Computed values

When CrV(PO4)2 (space group P1, #1) is calculated with r2SCAN+U, the valence band effective density of states Nv at 300 K is 8.3e+20 cm^-3, the splitting between the top valence band and the next same-spin band is 0.06 eV and the energy distance to the opposite-spin VBM is 0.06 eV.

When K7(O2)6Cl (space group R-3) is calculated with DFT-r2SCAN, the valence band effective density of states Nv at 300 K is 2.2e+21 cm^-3, the splitting between the top valence band and the next same-spin band is 0.00 eV and the energy distance to the opposite-spin VBM is 0.50 eV.

We ran r2SCAN+U on Ag2Co3F8 (space group C2/m, #12) and found that its valence band effective density of states Nv at 300 K is 3.9e+20 cm^-3, its splitting between the top valence band and the next same-spin band is 0.09 eV and its energy distance to the opposite-spin VBM is 0.16 eV.

We ran r2SCAN+U+rVV10 on Ti3SeCl7 (space group P3, #143) and found that its valence band effective density of states Nv at 300 K is 9.7e+20 cm^-3, its splitting between the top valence band and the next same-spin band is 0.00 eV and its energy distance to the opposite-spin VBM is 1.24 eV.

We ran DFT-r2SCAN on Ca2YNpN4 (space group P2/m, #10) and found that its valence band effective density of states Nv at 300 K is 1.1e+20 cm^-3, its splitting between the top valence band and the next same-spin band is 0.65 eV and its energy distance to the opposite-spin VBM is 1.29 eV.

When perovskite CrPuO3 is calculated with r2SCAN+U, the valence band effective density of states Nv at 300 K is 2.6e+20 cm^-3, the splitting between the top valence band and the next same-spin band is 0.00 eV and the energy distance to the opposite-spin VBM is 2.06 eV.

We ran r2SCAN+rVV10 on KAgAuBr6 (space group P1, #1) and found that its valence band effective density of states Nv at 300 K is 2e+20 cm^-3, its splitting between the top valence band and the next same-spin band is 0.50 eV and its energy distance to the opposite-spin VBM is 0.46 eV.

When Ba3InGa2O8 (space group C2/m, #12) is calculated with DFT-r2SCAN, the valence band effective density of states Nv at 300 K is 3.5e+20 cm^-3, the splitting between the top valence band and the next same-spin band is 0.00 eV and the energy distance to the opposite-spin VBM is 0.02 eV.